gaseous (cyclopentadienyl)tris(dimethylamido)titanium (TiCp(NMe2)3), Ti atom (bonded to 3 N and 5 C), isolated-molecule calculation by HSE06 ΔSCF on r2SCAN+rVV10 geometries (remark: less sure for a transition metal in a compound) → shift in Ti 2p3/2 core ionisation energy relative to titanium attached to 4 Cl in TiCl4 gas -4.30 eV
L10 TiAl(111) with one adsorbed Cl atom per cell, 111 Å² surface supercell by r2SCAN → average Al-Cl bonding distance, added atoms to substrate atoms 2.70 Å, average Ti-Cl bonding distance, added atoms to substrate atoms 2.45 Å
MoCl5 on an otherwise clean Ru(0001) surface, adsorbed without dissociation, 0.99/nm² by rev-vdW-DF2 (remark: the same calculation in r2SCAN+rVV10 missed its lab check) → E_slab+ads − E_slab − E_ads,free -5.31 eV
WSi2 (space group I4/mmm), Sn migration by the interstitial mechanism by r2SCAN → q_Bader(Sn) at the transition state -0.55 e, transition-state tin magnetic moment 0.0 Bohr magnetons, saddle-point relaxation volume 34.3 Å^3, nearest tin-silicon distance at the transition state 2.38 Å, nearest tin-tungsten distance at the transition state 2.64 Å
gaseous MoH2F2⁻, quartet, anion of: difluorodihydridomolybdenum by ωB97X-D3(BJ) (remark: a ground state's spin is unsure) → zero-point vibrational energy (ZPVE) 0.387 eV, smallest harmonic wavenumber 106 cm^-1, maximum harmonic vibrational wavenumber 1788 cm^-1
hydroxylated α-cristobalite SiO2(101) (single silanols, 4.9 OH/nm²), band of the antisymmetric deformation of CH3 bonded to Si (4 modes per cell) at the reacting site after the step O-H* + SiMe2(NMe2)2 → O-SiMe2(NMe2)* + HNMe2, cell covering 1.6 square nanometres by r2SCAN+rVV10 (remark: such values missed their lab check in r2SCAN+rVV10; the product may have lower forms) → harmonic vibrational frequency (intensity-weighted average) 1445 cm^-1, ω_harm (D in place of H) 1042 cm^-1
clean molybdenum (110) surface, reaction SiMe3(NHSiMe3) → SiMe3* + NHSiMe3* (SiMe3(NHSiMe3) = hexamethyldisilazane), cell footprint 1.12 nm² by RPBE//r2SCAN+rVV10 (remark: r2SCAN+rVV10 missed its lab check on barriers; from a constrained structure, not a true saddle) → E_a from the adsorbed state 0.52 eV, transition-state energy referenced to the reactants at infinite separation 1.45 eV
AlMe3 adsorbed on GaN(0001), with NH2 on three in four of the top Ga atoms and NH3 on the rest, adsorbed without dissociation, 0.95/nm² by r2SCAN+rVV10 (remark: the slab has an unscreened polarization field) → net charge of the adsorbed species by Bader partitioning 0.00 e, shift in the local vacuum level above the surface upon adsorption 1.02 eV